crystal  space group  system  theory  remark  result
monoclinic ordered Hf₀.₅Zr₀.₅O₂  P2₁/c  -  PBE  -  volume per atom 12.9 A^3/atom
In3GaAlSb5  R3m  Pb substituting for In (site 2 of 3), 1 in 12  PET-OMat-S (machine-learned potential)  -  substitution energy 0.72 eV
Al3As2Bi  I-4m2  (100) surface, 10.4 Å film  PBEsol  -  average nearest-neighbour interatomic distance 2.496 Å; extent of the slab's atomic coordinates along the surface normal 9.297 Å; minimum nearest-neighbour distance 2.424 Å
NbRu₂Ti  -  (110)-oriented film, about 9 Å thick  PBE  doubtful  electronic density of states near the Fermi level (within about 0.2 eV) 0.768 states/eV per atom
triclinic AsGa₆P₃Sb₂  P1  -  r²SCAN+D3(BJ)  doubtful: it includes the strain energy of another functional's geometry  ΔHf -0.36 eV atom⁻¹
Zn3InAlO6  R3m  neutral O vacancy (site 3 of 6), 33-atom cell, from the pure elements  MACE-MPA-0+D3(BJ) (machine-learned potential)  -  E_f 4.84 eV
monoclinic barium disulfide (BaS₂)  C2/c  -  PBE  -  minimum nearest-neighbour distance 2.134 Å
MoSeTe  P-3m1  sheet, 1 layer  rSCAN  doubtful: it includes the strain energy of another functional's geometry  ΔHf -0.50 eV atom⁻¹
rhombohedral CNScTi  R3m  (112̄0) surface, 9.4 Å film  PBE  -  surface energy σ 2.62 J/m²
yttrium orthoaluminate (YAlO₃)  -  (112̄0)-oriented film, about 11 Å thick (on the ordered crystal's own axes), with S for the outermost O  LDA  -  electron affinity 4.35 eV
cubic SrF2  Fm-3m  (111) surface, 10.1 Å film  rSCAN  -  theoretical lowest direct bandgap 7.155 eV
monoclinic CN₂Ti₃  P2₁/m  -  LDA  -  electronic density of states near the Fermi level (within about 0.4 eV) 0.361 states/eV per atom